Computed values

Calculations on the reaction Si-H + H2S → Si-SH + H2 of one molecule with one Si-H bond in a-SiC:H (42 at.% H, Si₄₀C₄₄H₆₀) (at one 1.51 Å bond picked as typical, with the attacked Si bonded to 1 H and 3 C, and the leaving H to 1 Si, before the molecule comes) with r2SCAN+rVV10 (remark: the glass is a bond-switching model) yield a partial charge of the attacked silicon from Bader analysis of 2.76 e and a net atomic charge of the leaving H from Bader analysis of -0.67 e. Calculations on the band of the scissor of CH2 bonded to C and Ru (mixed with the C-C stretch of CH2 bonded to C and Ru; 2 modes per cell) at the reacting site after the step Ru(dmbd)(CO)3 → Ru(dmbd)(CO)2* + CO* (dmbd = 2,3-dimethylbutadiene) on bare Al(111) (1.1 nm² cell) with r2SCAN+rVV10 (remark: such values missed their lab check in r2SCAN+rVV10; the product may have lower forms) yield a position of the band's lowest-lying mode in the harmonic approximation of 1492 cm^-1 and a position of the band's highest-lying mode in the harmonic approximation of 1510 cm^-1. Calculations on Co_Si at the (114)[1-10] symmetric tilt grain boundary in C11b WSi₂ (substituting for Si 0.2 Å from the boundary plane, one solute atom per 0.82 nm²) with DFT (r2SCAN) (remark: not checked against measurements; may not be fully relaxed) yield an E_seg relative to a substitutional site in bulk WSi₂ (negative if bound) of -2.27 eV. With r2SCAN+rVV10, we obtain for the reaction W-O + HBr → W-Br + H-O of one molecule with one W-O bond in amorphous WO3 (at one 1.69 Å bond picked as typical, with the attacked W bonded to 5 O, and the leaving O to 1 W, with the molecule beside it, before it reacts) (remark: a learned potential made the glass; its cells are open ones, with large voids) a partial charge of the attacked tungsten from Bader analysis of 2.99 e, a net atomic charge of the leaving O from Bader analysis of -0.83 e, a q_Bader(Br of the molecule) of -0.16 e and a q_Bader(transferred H) of 0.20 e. With HSE06//r2SCAN+rVV10, we obtain for the reaction HCl(g) → HCl(surface, split or whole) on Ge(111) terminated with 1 ML H (one per top Ge atom) and loaded with 0.8 HCl/nm² (1.25 nm² cell) (remark: r2SCAN+rVV10 missed its lab check on metals; a rebuilt layer, which a real surface needn't reach) an average ΔE of reaction over the coverage range from zero to the present coverage of 0.21 eV. With a mean-field microkinetic model on RPBE//rev-vdW-DF2 (worse than guessing on published processes), we obtain for a thermal ALD NiSi film on a NiSi(111) substrate with mixed Ni/Si termination, dosed with Ni(C5H4C2H5)2, then SiCl₄, then H₂ (doses: 10 Pa for 2 s then 100 Pa for 10 s then 100 Pa for 10 s, with 5 s purges) (remark: this model missed its lab check; growth from the precursor alone may be false; the model has no sink for the precursor's carbon, so any that stays limits growth; no growth of NiSi; that may be false, as this functional puts deposition too far uphill) a net per-cycle Ni growth at 400 °C of 0.00 atoms/nm² and a net per-cycle Si growth at 400 °C of 0.00 atoms/nm². With r2SCAN molecular dynamics, we obtain for the recoil ejection of I from the surface of pristine Cu(111) after an uptake of 1.5 I atoms nm⁻² (kick along the outward normal to the I atom, which has 3 I-Cu bonds to the surface and is outermost, 0.66 nm² cell at 0 K, one trajectory after a recoil of 3.231 eV) a vertical rise Δz of I at 24.49 fs of 0.53 angstrom, a vertical rise Δz of I at 53.04 fs of 1.06 angstrom, a vertical rise Δz of I at 87.46 fs of 1.58 angstrom, a vertical rise Δz of I at 123.33 fs of 2.01 angstrom and a vertical rise Δz of I at 177.14 fs of 2.52 angstrom. With r2SCAN+rVV10, we obtain for the reaction Ga(CH3)2* → GaCH3* + CH3* (decomposition of an adsorbed fragment; the group's CH3 moves to a surface Ga atom that is three or more bonds from its site, and its Ga atom bonds to a surface Sb atom that is two bonds from its site) at two bonded surface atoms (Ga-CH3 and Sb-Ga(CH3)2) on otherwise clean GaSb(110) surface (1.58 nm² cell) (remark: not checked against measurements) a reaction energy of 0.61 eV and a reaction energy to the product, at the best site found of 0.21 eV. With DFT (r2SCAN), we obtain for an O atom (bonded to 1 In and 2 Ga; 2.54 Å from the defect) at interstitial H (charge +1; as a hydroxyl; nearest metals Ga at 2.4 Å, In at 2.6 Å, Ga at 2.8 Å, Ga at 2.9 Å and In at 3.0 Å) in amorphous In-Ga-O with In:Ga = 2:1 (remark: such values missed their lab check; a learned potential made the glass) an oxygen-17 quadrupolar coupling C_Q of 5.66 MHz and an electric field gradient asymmetry parameter of 0.38. Calculations on a C atom (bonded to 3 H and C; one of 3 alike) of intact adsorbed dicobalt hexacarbonyl tert-butylacetylene on clean monoclinic HfO₂(-111) surface (coverage 0.76 per nm²) with HSE06 ΔSCF on r2SCAN+rVV10 geometries (remark: not checked against measurements; at best metastable, as a reacted form is lower) yield a core-level C 1s binding-energy shift (relative to C bonded to 3 H and C in gaseous CCTBA) of -0.96 eV. With r2SCAN with semicore states, we obtain for an O atom (bonded to 3 In and 1 Zn at 2.02 to 2.31 Å) in amorphous In-Ga-Zn-O (In:Ga:Zn = 2:1:2) (defect-free, quenched sample 6) (remark: such values missed their lab check; a learned potential made the glass) an oxygen-17 quadrupolar coupling C_Q of -2.43 MHz. With LC-ωPBE-D3(BJ)/SMD//B3LYP-D4 with no outer waters, we obtain for the aqueous conversion of [Zr(C6H12NO3)(OH)(H2O)] (distorted octahedral, singlet, ligand bound by 3 alcohol O and 1 amine N) to [Zr(C6H13NO3)(OH)2] (octahedral, singlet, ligand bound by 2 alcohol O, 1 alcohol OH and 1 amine N, protonated at coordinated alcohol O) (balanced by liquid water; ligand, in any protonation state: triethanolamine) (remark: not checked against measurements) a standard Gibbs free energy change at 25 °C of -8.6 kJ/mol.